Computed values

Crystal, System, Method, Remark, Initial-state oxygen 1s core-electron binding energy minus its mean value in the film without defects [eV], Change in the atom's initial-state O 1s binding energy on introducing the defect [eV]
amorphous InGaZnO4 of low density (5.24 g/cm³), "O atom (bonded to 1 Ga and 3 Zn; 2.87 Å from the defect) at an O vacancy holding one H (charge -1; as H on metal; the missing O was bonded to 1 In, 1 Ga and 1 Zn; nearest metals Ga at 1.8 Å, Zn at 2.1 Å, In at 2.3 Å, Zn at 2.9 Å and Zn at 3.2 Å)", r²SCAN, "not checked against measurements; a learned potential made the glass; it may ionize in a larger cell; metals trap two of the electrons, and in HSE06 such forms are almost never as stable as charge +1; without the cell's charged background, about 0.2 eV higher per unit of positive charge; with the core hole its sign may differ", 0.81, 0.41